Simulation summary

crystal & system & functional & remark & ω_harm (lowest mode of the band) [cm⁻¹] & upper end of the band's harmonic frequency range [cm⁻¹] & harmonic vibrational wavenumber for light polarised along the surface normal [cm⁻¹] & ν̃_harm for in-plane polarised light [cm⁻¹] \\
\hline
hydroxylated (101) face of α-cristobalite SiO2 with 4.9 OH nm⁻² present as single silanols & band of the Si-O stretch of OH bonded to Si (mixed with the motion of the slab's own bonds; bend of OH bonded to Si; 5 modes per cell) at the reacting site before the step O-Ru(C5H5)* + HCOOH → O-Ru(O2CH)* + CpH (earlier: RuCp2 binds at O-H and loses Cp as CpH), 1.6 nm² cell & r2SCAN+rVV10 & such values missed their lab check in r2SCAN+rVV10 & 892 & 954 & 925 & 916 \\